Crystal & Space group & Functional & Result \\
\hline
NaVNH$_{3}$O$_{3}$ & #173 & r2SCAN & quadrupole coupling size (H) 0.201 MHz; highest NQR line (H) 0.154 MHz \\
ScZr6Zn2 & C2/m & r2SCAN & quadrupole coupling size (Zn) 6.07 MHz; highest NQR line (Zn) 1.82 MHz \\
Sr2Cu4Ga3Ge & P-4m2 & r2SCAN & quadrupole coupling size (Ge) 43.0 MHz; highest NQR line (Ge) 7.17 MHz \\
Ir$_{2}$TiSc & #123 & r2SCAN & quadrupole coupling size (Ti) 1.44 MHz; highest NQR line (Ti) 0.309 MHz \\
VTaSi & #189 & r2SCAN & quadrupole coupling size (V) 3.16 MHz; highest NQR line (V) 0.657 MHz \\
Ba3SrRu2O9 & P-3m1 & r2SCAN & quadrupole coupling size (Ru) 10.2 MHz; highest NQR line (Ru) 3.07 MHz \\
GaInCu$_{2}$S$_{4}$ & #121 & r2SCAN & quadrupole coupling size (In) 64.6 MHz; highest NQR line (In) 10.8 MHz; field gradient Vzz (Ga) -0.62 ×10²¹ V/m²; field gradient's asymmetry (Ga) 0.00; quadrupole coupling size (Ga) 2.56 MHz; highest NQR line (Ga) 1.28 MHz \\
NiHfSc$_{2}$ & #63 & r2SCAN & quadrupole coupling size (Hf) 1198 MHz; highest NQR line (Hf) 235 MHz; field gradient Vzz (Ni) 6.45 ×10²¹ V/m²; field gradient's asymmetry (Ni) 0.35; quadrupole coupling size (Ni) 25.3 MHz; highest NQR line (Ni) 12.9 MHz \\
Au$_{2}$CaGe$_{2}$ & #139 & r2SCAN & quadrupole coupling size (Ge) 35.3 MHz; highest NQR line (Ge) 5.89 MHz \\
C$_{12}$H$_{24}$CaCl$_{2}$N$_{6}$O$_{7}$ & #5 & r2SCAN+rVV10 & quadrupole coupling size (Cl) 4.69 MHz; highest NQR line (Cl) 2.64 MHz \\
PtPdSr$_{4}$ & #123 & r2SCAN & quadrupole coupling size (Pd) 5.17 MHz; highest NQR line (Pd) 1.55 MHz \\
C$_{12}$H$_{14}$BrNO$_{2}$ & #4 & r2SCAN+rVV10 & quadrupole coupling size (Br) 552 MHz; highest NQR line (Br) 276 MHz \\
BaHgMnCl4 & P21/m & r2SCAN+U+rVV10 & quadrupole coupling size (Mn) 44.0 MHz; highest NQR line (Mn) 12.8 MHz \\
Al$_{9}$Co$_{2}$Mg & #191 & r2SCAN & quadrupole coupling size (Co) 6.30 MHz; highest NQR line (Co) 1.35 MHz \\
SnZnSrF$_{6}$ & #149 & r2SCAN & quadrupole coupling size (Zn) 1.11 MHz; highest NQR line (Zn) 0.334 MHz; field gradient Vzz (Sn) 0.39 ×10²¹ V/m²; field gradient's asymmetry (Sn) 0.00; field gradient Vzz (F) 6.76 ×10²¹ V/m²; field gradient's asymmetry (F) 0.51 \\
TiZnSb$_{2}$O$_{6}$ & #6 & r2SCAN & quadrupole coupling size (Ti) 24.8 MHz; highest NQR line (Ti) 5.32 MHz \\
C8H9ClO2 & Pnma & r2SCAN+rVV10 & quadrupole coupling size (Cl) 68.2 MHz; highest NQR line (Cl) 34.1 MHz \\
BaMgAu2Ga2 & P-3m1 & r2SCAN & quadrupole coupling size (Mg) 4.15 MHz; highest NQR line (Mg) 1.25 MHz; field gradient Vzz (Ga) 5.60 ×10²¹ V/m²; field gradient's asymmetry (Ga) 0.00; quadrupole coupling size (Ga) 23.2 MHz; highest NQR line (Ga) 11.6 MHz \\
Co$_{3}$ZnRb$_{2}$F$_{12}$ & #2 & r2SCAN+U & quadrupole coupling size (Zn) 12.5 MHz; highest NQR line (Zn) 3.43 MHz \\
SbAs & #160 & r2SCAN+rVV10 & quadrupole coupling size (As) 24.9 MHz; highest NQR line (As) 12.4 MHz \\
VTiO$_{4}$ & #13 & r2SCAN+U & quadrupole coupling size (V) 9.51 MHz; highest NQR line (V) 2.04 MHz \\
VTaB$_{4}$ & #191 & r2SCAN & quadrupole coupling size (V) 1.39 MHz; highest NQR line (V) 0.291 MHz; field gradient Vzz (B) 0.18 ×10²¹ V/m²; field gradient's asymmetry (B) 0.01; quadrupole coupling size (B) 0.178 MHz; highest NQR line (B) 0.089 MHz \\
C$_{15}$H$_{10}$ClNO$_{4}$S & #2 & r2SCAN+rVV10 & quadrupole coupling size (S) 7.33 MHz; highest NQR line (S) 3.71 MHz; field gradient Vzz (Cl) 35.0 ×10²¹ V/m²; field gradient's asymmetry (Cl) 0.10; quadrupole coupling size (Cl) 69.1 MHz; highest NQR line (Cl) 34.6 MHz \\
FeFr$_{2}$S$_{2}$ & #72 & r2SCAN+rVV10 & quadrupole coupling size (S) 3.66 MHz; highest NQR line (S) 1.94 MHz \\